rigid-ion Morse (force field) predicts that MnZnTiO4 in Imma (remark: without LO-TO splitting) has a highest zone-center phonon frequency of 759 cm-1.